DFT results

- uncovered (111) face of iridium, surface Ir atom (bonded to 9 Ir, and to N of the adsorbate; 0.2 Å above the adsorbate-free surface's top heavy atom; one of 2 alike) beside intact adsorbed Hf(NEtMe)4, coverage 0.63 per nm²: RPBE ΔSCF on r2SCAN+rVV10 geometries (remark: its lab check passed, but had no case like this) core-level Ir 4f7/2 binding energy (from the Fermi level, calibrated to one measured line) 60.65 eV, core-level Ir 4f7/2 binding-energy shift (relative to the substrate's own line) -0.16 eV
- N adatom on free-standing monolayer WSi2N4: r2SCAN+rVV10 (remark: not checked against measurements) formation energy when neutral (from N2 gas) 4.68 eV
- reaction AlH3(N(CH3)3)* → AlH3* + N(CH3)3* on Al-terminated D023-ZrAl3(110): rev-vdW-DF2 (remark: this method puts whole depositions too far uphill) reaction energy (each species adsorbed separately) -0.21 eV
- borophosphosilicate glass with a 3:2:14 molar ratio of boron to phosphorus to silicon (model composition Si28B6P4O75), reaction B-O + HBr → B-Br + H-O of one molecule with one B-O bond, at one 1.38 Å bond picked as typical, with the attacked B bonded to 3 O, and the leaving O to 1 B and 1 P at an angle of 142° to the bond, at the transition state: r2SCAN+rVV10 (remark: the glass is a bond-switching model; a higher saddle may lie on the way) imaginary wavenumber with the rest of the glass held still 181 cm-1, distance from the attacked B to the leaving O 1.56 Å, distance from the attacked B to the molecule's Br 2.50 Å, distance from the molecule's Br to the transferred H 1.96 Å, distance from the leaving O to the transferred H 1.06 Å
- gas-phase ligand exchange between SiH2(OCH3)2 and AlH3 to form SiH3OCH3 and AlH2(CH3O): PW6B95-D3(BJ)//ωB97X-D3(BJ) (remark: not checked against measurements; the saddle lies below the separated products) activation enthalpy at 298 K (from separated reactants, singlet path) -59.5 kJ/mol
- amorphous In-Ga-Zn oxide (In:Ga:Zn = 3:2:1), O atom (bonded to 3 In and 1 Ga at 1.87 to 2.31 Å), defect-free, quenched sample 5: LAK on r2SCAN geometries (remark: such values missed their lab check; a learned potential made the glass; the sign means little, as η is near 1) quadrupole coupling C_Q of ¹⁷O -1.89 MHz
- substitutional F at the O site in a-InGaZnO with In:Ga:Zn = 3:1:2, at an O site originally bonded to In at 2.03 Å, In at 2.05 Å, In at 2.08 Å: r²SCAN (remark: a learned potential made the glass; not checked against measurements; one site in one model) Fermi level, counted upwards from the conduction band minimum, at which the ion takes two electrons and parts into a neutral O vacancy and a distant ion (charge +1) 0.54 eV
- Ga-Zn-O in the amorphous phase (Ga:Zn at. ratio 2:1), O atom (bonded to 2 Ga and 1 Zn; 2.91 Å from the defect) at an O vacancy holding one H (charge -1; as H on metal; the missing O was bonded to 2 Ga and 2 Zn; nearest metals Ga at 1.8 Å, Zn at 2.1 Å, Zn at 2.1 Å, Ga at 2.4 Å and Ga at 3.3 Å): r²SCAN (remark: not checked against measurements; a learned potential made the glass; metals trap two of the electrons; includes a lasting rearrangement of the glass; without the cell's charged background, about 0.2 eV higher per unit of positive charge; with the core hole its sign may differ) initial-state O 1s binding-energy shift (relative to its element's mean in the defect-free film) -0.22 eV, initial-state O 1s binding-energy shift (relative to the same atom without the defect) -0.30 eV
- a-Ga2O3, H atom (neighbours Ga at 1.55 Å (which has 5 O); nearest O at 2.29 and 2.46 Å) at interstitial H (charge -1; as H on metal; nearest metals Ga at 1.6 Å, Ga at 2.8 Å, Ga at 2.9 Å, Ga at 3.0 Å and Ga at 3.2 Å): LAK on r2SCAN geometries (remark: such values missed their lab check, which had only other elements; a learned potential made the glass; usually not the lowest form at this charge) quadrupole coupling C_Q of ²H 0.078 MHz, field-gradient asymmetry η 0.08
- In-Zn-O in the amorphous phase (In:Zn at. ratio 1:1), O atom (bonded to 3 In and 1 Zn at 1.94 to 2.24 Å), defect-free, quenched sample 6: LAK on r2SCAN geometries (remark: such values missed their lab check; a learned potential made the glass) quadrupole coupling C_Q of ¹⁷O 2.54 MHz
- α-cristobalite SiO2(101) surface with 4.9 single silanol groups per nm², band of the O-H stretch of OH bonded to Si (one mode per cell) at the reacting site after the step O-HfBr3* + H → O-HfBr2* + HBr (earlier: HfBr4 binds at O-H and loses Br as HBr), 1.6 nm² cell: r2SCAN+rVV10 (remark: the product may have lower forms) mean length of the stretching bonds 0.961 Å, Cartesian force constant between the bond's two atoms (along the bond) 50.0 eV/Å²
- Mo((CH3)3CN)2Cl2 adsorbed on Mo(110) precovered with 3.4 C2H5 per nm², 1.75 nm² cell: rev-vdW-DF2 (remark: this method missed its lab check on clean surfaces; it may split as it lands) adsorption energy (negative if bound) -3.99 eV
- single Fe adatom on the Ni(100) surface: r2SCAN+rVV10 (remark: this method missed its lab check on metal adatoms) adsorption energy from the free atom (negative if bound) -4.544 eV
- amorphous In-Zn oxide (In:Zn = 1:2), Zn atom (bonded to 4 O; 3.05 Å from the defect) at an O vacancy (charge +2; the missing O was bonded to 1 In and 3 Zn; nearest metals Zn at 2.5 Å, In at 2.8 Å, Zn at 2.9 Å, Zn at 3.0 Å and Zn at 3.1 Å): r²SCAN (remark: such values missed their lab check; a learned potential made the glass) quadrupole coupling C_Q of ⁶⁷Zn 18.1 MHz, field-gradient asymmetry η 0.28
- reaction Ru(acac)2* → Ru(acac)* + acac* on Al-terminated RuAl(100) precovered with 7.4 Al per nm², 1.61 nm² cell, acac: acetylacetonate: harmonic transition-state theory on RPBE//rev-vdW-DF2 (remark: the surface itself rearranges) log10 of the backward rate constant in s⁻¹ (300 °C, per site at unit coverages) -0.2
- amorphous In-Ga-Zn oxide (In:Ga:Zn = 2:1:1), O atom (neighbours In at 2.07 Å (which has 5 O), In at 2.23 Å (6 O), In at 2.27 Å (6 O), In at 2.39 Å (5 O); 2.26 Å from the defect) at an O vacancy (charge +2; the missing O was bonded to 3 In and 1 Ga; nearest metals In at 2.2 Å, In at 2.3 Å, Ga at 2.4 Å, In at 2.5 Å and In at 3.3 Å), 1 eV broadening, energy scale calibrated to ZnO's measured peak: r2SCAN with a full core hole (remark: such values missed their lab check; a learned potential made the glass) onset of the O K-edge absorption (where the cross-section reaches 0.25 Mb) 531.26 eV, centroid of the O K-edge absorption (over 528 to 548 eV) 538.17 eV, peak energy of the O K-edge absorption (1st of 2 peaks) 532.8 eV, peak energy of the O K-edge absorption (2nd of 2 peaks) 540.7 eV